Calculated properties

AlTiTa [P4/nmm, No. 129]; PBEsol+DMFT; theoretical band gap: 0.00 eV
VMoN2 [Amm2, No. 38]; LDA; theoretical band gap: 0.00 eV
CaPdAuGa [R3m, No. 160]; TASK; theoretical band gap: 0.00 eV
anti-CdI2-type ditantalum carbide; LDA (VWN); theoretical band gap: 0.00 eV [measured: band gap 0 eV (a metal, no gap)]